an ordered Ga0.75Al0.25P0.75Sb0.25(11-20) slab (#160) (9.9 Å film) was studied in DFT (r2SCAN), where its surface energy equals 0.7 J/m2.
A (100) film of SrMgAg (about 8 Å thick (on the ordered crystal's own axes)) was studied in DFT (PBEsol), where its lattice constant a equals 4.726 Å, its lattice constant b equals 8.869 Å, its mean distance to the nearest neighbour equals 2.908 Å and its height between the outermost atoms equals 6.592 Å.
Within DFT-LDA, a neutral Ga vacancy in Ca2InGaN2 (P4mm) (24-atom cell) is found to have a density of states within about 0.4 eV of the Fermi level of 0.309 states/eV per atom.
Within DFT (r2SCAN), a TaLi3O4(010) slab (#12) (4.6 Å film) is found to have an ionization energy of 6.0 eV.
Within r2SCAN+SOC, scandium on the zirconium site (ScZr) (14-fold site) in Zr3GeN (#63) (1 in 18) is found to have a substitution energy of 0.1 eV.
a Sn2AgAu(001) slab (#11) (14.1 Å film) was studied in DFT (r2SCAN) (remark: doubtful), where its density of states within about 0.2 eV of the Fermi level equals 0.352 states/eV per atom.
Within DFT (r2SCAN), sulfur on the nitrogen site (SN) in ordered Hf2In0.5Ga0.5N (#187) (1 in 8) is found to have a lattice constant a of 3.256 Å, a lattice constant c of 14.34 Å, a mean distance from the doped site to its 6 nearest neighbours of 2.407 Å and a change in volume per atom of 2.477 %.
Within DFT (r2SCAN), VZr3HfN5 (#107) (remark: not the ground state) is found to have a density of states within about 0.4 eV of the Fermi level of 0.327 states/eV per atom, a spin polarisation near the Fermi level of 21.85 % and a largest spin moment on one atom of 1.991 μB.
Within r2SCAN+SOC, hafnium on the tantalum site (HfTa) in AlMoTaTi (#99) (1 in 8) (remark: doubtful: it includes the strain energy of another functional's geometry) is found to have a substitution energy of 0.0 eV.
Within hybrid DFT (HSE06), Ta substituting for Ca in Ca2Pd3Ga (R-3m) (6.25% Ta) is found to have a density of states within about 0.4 eV of the Fermi level of 0.360 states/eV per atom.
Within DFT-LDA, an Al3AgNi(11-20) slab (#160) (5.7 Å film) (remark: doubtful: it includes the strain energy of another functional's geometry) is found to have a surface energy of 1.4 J/m2.
Within DFT (PBEsol), a neutral Co-on-Ni antisite (10-fold site) in YCo4Ni8 (C2/m) (26-atom cell) is found to have a mean outward shift of the defect site's first shell of neighbours of -0.007 Å and a largest shift of a host atom of 0.025 Å.